crystal & symmetry & system & functional & remark & result \\
\hline
Si on C's site near the interface of nitrided SiO2 on the polar faces of 4H-SiC & - & 3.1 Å into the 4H-SiC from interface 2, the C face, (000-1), of 4H-SiC against nitrided SiO2, at a site bonded to 4 Si & HISS & one site in one model; the same calculation in HSE06 missed its lab check & effective correlation energy U_eff at charge state -1 -0.76 eV \\
o-HfO2 & Pca21, No. 29 & Sc replacing Hf (Sc_Hf), charge +1, spin 1, about C1 symmetry, nucleus: O with 2 Hf at 2.03 to 2.13 Å and 1 Sc at 2.13 Å, 2.65 Å from the atom with the most spin & hybrid DFT (HSE06) & a lower, rearranged state exists; the electron may be partly the host's own & oxygen-17 hyperfine interaction tensor eigenvalue closest to zero 0.31 MHz; ¹⁷O HFC principal value A_ii (second largest in magnitude) -4.74 MHz; largest-magnitude principal value of the ¹⁷O hyperfine tensor -13.4 MHz; core-polarisation term of the isotropic ¹⁷O HFCC 5.04 MHz \\